First-principles data

* HCl-modified H:Si(100)-(2×1) (5.1 added HCl/nm², originally one H per dimer atom), recoil ejection of SiH3 from the surface, kick along the outward normal to the group SiH3 as a whole, which has 1 Si-Si bond to the surface and whose Si lies 2.39 Å below the highest atom, 1.18 nm² cell at 0 K: DFT-r2SCAN length of its Si-Si bond to the surface (before the kick) 2.35 Å, pre-kick mean Si-H bond length in the group 1.48 Å, total Bader charge of the group before recoil 0.10 e